Simulation summary

A Gd$_{\mathrm{Li}}$ center in LiNbO3-type lithium metatantalate was studied in HSE06, where its nearest-neighbour distance d$_{NN}$ of Gd (neighbour: O), charge +2 equals 2.19 Å and its Gd off-site displacement, q = +2 equals 0.42 Å.
Within DD-RSH-CAM, a Gd$_{\mathrm{Ti}}$ center in anatase titanium(IV) oxide [I4$_1$/amd] (remark: this charge state isn't settled) is found to have a nearest-neighbour distance d$_{NN}$ of Gd (neighbour: O), charge +3 of 2.07 Å, a Gd off-site displacement, q = +3 of 0.62 Å, a nearest-neighbour distance d$_{NN}$ of Gd (neighbour: O), charge +2 of 2.12 Å, a Gd off-site displacement, q = +2 of 0.13 Å, a nearest-neighbour distance d$_{NN}$ of Gd (neighbour: O), charge +1 of 2.14 Å and a Gd off-site displacement, q = +1 of 0.13 Å.
A Gd$_{\mathrm{Hf}}$ center in ferroelectric orthorhombic hafnium dioxide was studied in HSE06, where its nearest-neighbour distance d$_{NN}$ of Gd (neighbour: O), charge +1 equals 2.13 Å, its Gd off-site displacement, q = +1 equals 0.25 Å, its nearest-neighbour distance d$_{NN}$ of Gd (neighbour: O), charge -1 equals 2.17 Å and its Gd off-site displacement, q = -1 equals 0.07 Å.